Calculated properties

transition-state theory with Eckart tunneling on ωB97M-V//ωB97X-D3(BJ) predicts that the gas-phase protolysis VCl4 + (CH3)2NNH2 → V(CH3N(CH3)NH)Cl3 + HCl (remark: this method missed its lab check on rates; overstated, as the saddle lies below the reactants) has a log10 of the reaction efficiency k/k_coll at 100 °C in the high-pressure limit of -3.2, a log10 of the reaction efficiency k/k_coll at 200 °C in the high-pressure limit of -3.7, a log10 of the reaction efficiency k/k_coll at 300 °C in the high-pressure limit of -4.1 and a log10 of the reaction efficiency k/k_coll at 400 °C in the high-pressure limit of -4.2. LAK on r²SCAN geometries predicts that a Ga atom (bonded to 5 O; to 6 O without the defect; 3.62 Å from the defect) at an O vacancy (charge +2; the missing O was bonded to 3 Ga; nearest metals Ga at 1.7 Å, Ga at 2.0 Å, Ga at 2.8 Å, Ga at 3.3 Å and Ga at 3.3 Å) in a-Ga₂O₃ (remark: such values missed their lab check; a learned potential made the glass; includes a lasting rearrangement of the glass) has a NQCC C_Q for Ga-71 of -33.9 MHz. RPBE//rev-vdW-DF2 predicts that the reaction Al(C2H5)2* → Al(C2H5)* + C2H5* on Al-terminated NiAl(100) has an activation energy from the adsorbed reactant of 0.09 eV. harmonic transition-state theory on optB88-vdW//rev-vdW-DF2 gives SiH₂I₂(ads) → SiH₂I(ads) + I(ads) on C54 TiSi₂(111) (Si termination, N(CH₃)₂ precoverage 3.7 nm⁻²) (slab cell with a surface area of 1.36 nm²) (remark: the same calculation in rev-vdW-DF2 missed its lab check on clean surfaces' barriers; it may split as it lands; the layer rearranges into a higher form than its reference, and a lower one may exist) a decadic logarithm of the forward rate coefficient in s⁻¹ at 200 °C of 5.5, a decadic logarithm of the forward rate coefficient in s⁻¹ at 300 °C of 6.7 and a decadic logarithm of the forward rate coefficient in s⁻¹ at 400 °C of 7.6. r²SCAN+rVV10 gives the etch step (*O)3SiCl + HCl(g) + H2O(g) → (*O)2SiCl2 + *OH + H2O(g) (HCl breaking the Si-O back bond, with H2O as the proton's relay) on α-cristobalite SiO2(101) with 4.9 Cl per nm² (1.63 nm² cell) a slab HOMO energy vs. vacuum before the reaction step of -8.57 eV, an E_LUMO − E_vac of the slab before reaction of -1.77 eV and a change in surface-normal dipole per cell at the TS vs. the pre-reaction surface (outward positive) of 0.20 e Å. ωB97M-V//r²SCAN+rVV10 predicts that EtSH adsorbed on InP(100)-(2×2), ending in P dimers with one H each (coverage 0.72 per nm², intact) (remark: not checked against measurements) has an Ead (negative values indicate attraction to the surface) of -0.61 eV. ωB97M-V/SMD//B3LYP-D4 gives the second transition state in the aqueous oxidation of the Si-Ge bond of Si(OH)-Ge at a corner of a ten-atom cage cut from silicon and capped with H, as on a (111) face, with Si elsewhere (a cluster model of SiGe) by H2O2 (3 further explicit waters, etchant at 1 mol/L, multistep oxidation; at this point: H transfer) a bond order (Wiberg) of the Si–Ge linkage to the departing fragment of 0.64, a q_IAO(central Si) of 0.81 e and an IAO charge q(Ge) of the leaving atom of -0.16 e. optB88-vdW//rev-vdW-DF2 gives the reaction AlH(Cp)* → AlH* + (Cp)* on Al/Cu-terminated θ-CuAl2(101) (remark: the same calculation in rev-vdW-DF2 missed its lab check; DFT didn't follow the whole path) an activation energy from the adsorbed reactant of 0.72 eV. GGA-PBEsol predicts that the band of the Si-Ge stretch of GeH3 bonded to Si (mixed with the motion of the slab's own bonds; one mode per cell) at the reacting site after the step GeH4(g) → GeH3* + H* (at the two atoms of one dimer (bare Si and bare Si)) on clean 2×1-reconstructed Si(001) surface (2.4 nm² per periodic cell) (remark: the product may have lower forms) has a mean bond distance of the stretching bonds of 2.386 Å. RPBE//rev-vdW-DF2 gives HCO(ad) on an Ir(111) slab preloaded with 1.9 acac ligands per nm² (1.61 nm² cell, acac: acetylacetonate) (remark: the same calculation in rev-vdW-DF2 missed its lab check on clean surfaces) an E_f [CH₄(g)/H₂O(g)/H₂(g) reference] of 1.81 eV. rev-vdW-DF2 gives Zr* on Al-terminated D023-ZrAl₃(110) (slab cell with a surface area of 1.47 nm²) (remark: not checked against measurements; lies above a mixture of thinner and denser layers in rev-vdW-DF2) an integral formation energy per adsorbate at 2.7 nm⁻², Zr(s) reference of 0.39 eV, an integral formation energy per adsorbate at 4.1 nm⁻², Zr(s) reference of 0.28 eV, an integral formation energy per adsorbate at 5.4 nm⁻², Zr(s) reference of 0.25 eV, an integral formation energy per adsorbate at 6.8 nm⁻², Zr(s) reference of 0.23 eV and an integral formation energy per adsorbate at 8.2 nm⁻², Zr(s) reference of 0.15 eV. harmonic transition-state theory on RPBE//rev-vdW-DF2 gives SiI₂CH₂CHCH₂* → SiICH₂CHCH₂* + I* on Co/Si-terminated CoSi₂(110) a decadic logarithm of the forward rate coefficient in s⁻¹ at 200 °C of 11.8, a decadic logarithm of the forward rate coefficient in s⁻¹ at 300 °C of 12.0 and a decadic logarithm of the forward rate coefficient in s⁻¹ at 400 °C of 12.1. transition-state theory on ωB97M-V//r²SCAN+rVV10 with a CCSD(T) cluster correction predicts that the reaction Ge-H* + ZnEt2 → Ge-Et* + ZnHEt (ligand's swap with surface hydrogen) on Ge(100)-(2×1), with one H on each dimer atom (1.28 nm² cell) (remark: not checked against measurements) has a common logarithm of the rate constant in s⁻¹ for the adsorbed reactant to cross the barrier at 100 °C of -10.0, a common logarithm of the rate constant in s⁻¹ for the adsorbed reactant to cross the barrier at 200 °C of -5.3, a common logarithm of the rate constant in s⁻¹ for the adsorbed reactant to cross the barrier at 300 °C of -2.3 and a common logarithm of the rate constant in s⁻¹ for the adsorbed reactant to cross the barrier at 400 °C of -0.1. r²SCAN gives a C vacancy with added H near the interface of nitrided SiO2 on the polar faces of 4H-SiC (3.8 Å inside 4H-SiC at interface 1 with nitrided SiO₂ (Si face, (0001))) (remark: one site in one model; not checked against measurements) a ΔE_rxn of passivation by atom exchange with molecular H₂ (< 0 if exothermic, mid-gap Fermi level in 4H-SiC) of -0.27 eV. RPBE//r²SCAN+rVV10 gives the etch step HCl(g) → Cl (on 2 La) + H (on 1 O), with the surface's La-O formed (HCl splitting its H-Cl bond, starting over La and O) on clean hexagonal La₂O₃(0001) (A_cell = 1.20 nm²) (remark: not checked against measurements) a reaction energy from separated reactants to product of -1.21 eV. r²SCAN+rVV10 gives an O atom (bonded to Ru, and to O and Hf of the surface) of intact adsorbed RuO4 on pristine monoclinic HfO₂(001) (θ = 0.95 nm⁻²) (remark: the surface is metastable, as it has a lower form; a bond of the surface opens) a r(O-Ru) of 1.94 Å, an oxygen–oxygen bond length to the surface of 1.43 Å, an adsorbate–surface O–Hf bond length of 2.34 Å and a height relative to the topmost heavy atom of the surface before adsorption of 0.3 Å. rev-vdW-DF2//r²SCAN+rVV10 predicts that the reaction InMe3 → InMe2* + Me* (dissociative adsorption) on (0001) face of ruthenium with 0.25 monolayer of atomic oxygen in a (2×2) superstructure on threefold hcp sites (in-plane supercell area 1.01 nm²) (remark: r2SCAN+rVV10 missed its lab check on barriers; a barrierless path may exist; a higher saddle may lie on the way; the saddle covers only a later part of the step; the saddle may be that of another motion) has an Ea (relative to the path's starting point) of 0.05 eV, a transition-state energy relative to the separated reactants of -1.31 eV and an Ea,overall (largest energy increase from any state to a later one) of 0.05 eV. r²SCAN predicts that interstitial Ar (Arᵢ) in Pd [#225] (secondary low-lying site, Ar bonded to 6 Pd, Pd sublattice distorted off its ideal sites, 1.38 Å from the nearest unrelaxed Pd site) (remark: not checked against measurements; run without spin, though r2SCAN would give the crystal moments; the small cell strains the interstitial, raising its energy) has a ΔE vs. r2SCAN ground-state site (Ar coordinated by 13 Pd, off-site host Pd), excl. ZPE of 0.08 eV. LC-ωPBE-D3(BJ)/SMD//B3LYP-D4 gives the aqueous cleavage of the Zr-O bond of Zr(OH)3-OZr(OH)3 (a cluster model of ZrO2) by OH⁻ (4 further explicit waters, etchant at 1 mol/L, hydrolysis) (remark: this method missed its lab check; the metal has fewer neighbors than in many solids, so may react far more easily than its film; the metal may hold too few waters; ωB97M-V's barriers on metals are below measured ones; forms with a further bridge, which can be much lower, were left out) an effective activation Gibbs energy at 25 °C (maximum rise above the lowest preceding minimum, reactants included) of 45.1 kJ mol⁻¹ and a log10 of the reaction rate per bond in 1/s from the Eyring equation at 25 °C with 1 M etchant of 4.9. HSE06 on r²SCAN geometries gives an O atom (bonded to 2 Ga and 1 Zn; 3.27 Å from the defect) at an O vacancy (charge +2; the missing O was bonded to 1 Ga and 3 Zn; nearest metals Zn at 2.2 Å, Ga at 2.3 Å, Zn at 2.5 Å, Zn at 2.6 Å and Ga at 3.1 Å) in amorphous In-Ga-Zn-O (In:Ga:Zn = 1:3:6) (remark: such values missed their lab check; a learned potential made the glass; includes a lasting rearrangement of the glass) a ¹⁷O quadrupolar coupling constant C_Q of 4.66 MHz. r²SCAN ΔSCF predicts that an O atom (neighbours Zn at 1.92 Å (which has 4 O), Zn at 1.95 Å (3 O), Zn at 1.98 Å (4 O), Zn at 2.05 Å (4 O); 2.71 Å from the defect) at an O vacancy (charge 0; the missing O was bonded to 1 In and 3 Zn; nearest metals Zn at 1.5 Å, Zn at 1.5 Å, In at 2.1 Å, Zn at 2.5 Å and Zn at 3.0 Å) in amorphous In-Zn mixed oxide with a molar In-to-Zn ratio of 1:3 (remark: not checked against measurements; a learned potential made the glass; it may ionize in a larger cell) has an O 1s core-level binding energy shift relative to the O average in the defect-free film of -0.15 eV. r²SCAN predicts that a defect pair of a Ge-on-Ga substitution and a Li-on-Ga substitution (Ge_Ga–Li_Ga) in α-GaN (most stable configuration of each charge state) (remark: not checked against measurements) has a lowest principal elastic dipole moment at charge -1 and EF = Ev (positive sign: defect expands the lattice) of -1.7 eV, an intermediate principal component of the defect elastic dipole in charge state -1, Fermi energy at the valence-band maximum, positive for a defect that expands the host of -1.3 eV and a highest elastic dipole principal value for the defect with charge -1, Fermi level at the top of the valence band (expansion positive) of 1.0 eV. transition-state theory with Eckart tunneling on ωB97M-V//ωB97X-D3(BJ) gives Pt(CH₃)₂(cod)(g) + SiH(CH₃)₃(g) → PtH(CH₃)(cod)(g) + Si(CH₃)₄(g) (cod: 1,5-cyclooctadiene) (remark: not checked against measurements; part of the path wasn't followed, so the barrier may be higher) a log10(k∞/cm³ molecule⁻¹ s⁻¹) at 100 °C of -27.0, a log10(k∞/cm³ molecule⁻¹ s⁻¹) at 200 °C of -24.7, a log10(k∞/cm³ molecule⁻¹ s⁻¹) at 300 °C of -23.2 and a log10(k∞/cm³ molecule⁻¹ s⁻¹) at 400 °C of -22.2. r²SCAN gives migration of the Ca interstitial in C-type Y₂O₃ (path: the lowest for long-range travel, charge +2) (remark: not checked against measurements) a lowest eigenvalue of the saddle-point elastic dipole tensor relative to the orientation-averaged ground state (positive for lattice expansion) of -5.0 eV, a middle eigenvalue of ΔP = P_saddle − ⟨P_ground state⟩, with ⟨ ⟩ the average over orientations (positive for lattice expansion) of 4.9 eV and a max. principal value of the migration dipole tensor, transition state minus orientational average of the ground state (> 0 for expansion) of 15.6 eV.